r²SCAN on HSE06 geometries run on 4H-SiC (P63mc), Cl(C)–P(Si) center, 4H polytype, charge +1, spin 1/2, on the hexagonal site of C and the hexagonal site of Si, about Cs symmetry, nucleus: C with 4 Si at 1.83 to 1.90 Å, 1.83 Å from the atom with the most spin (remark: in a test radical the isotropic part was over 25% off the all-electron value) finished: isotropic ¹³C hyperfine coupling constant = 30.4 MHz, dipolar part of the ¹³C hyperfine interaction, (A∥ − A_iso)/2 = 1.53 MHz
HSE06 run on diamond (C), Ir(C), charge 0, spin 1/2, about C3v symmetry, nucleus: C with 4 C at 1.50 to 1.56 Å and 1 Ir at 2.50 Å, 2.5 Å from the atom with the most spin, mean of 3 alike finished: isotropic ¹³C hyperfine coupling constant = -15.7 MHz, dipolar part of the ¹³C hyperfine interaction, (A∥ − A_iso)/2 = 0.72 MHz, spin-up minus spin-down electron count in the atom's Voronoi cell = 0.002 electrons, local s-channel spin population (PAW-sphere projection) = -0.002 electrons, p contribution to the site's PAW-sphere spin magnetisation = -0.010 electrons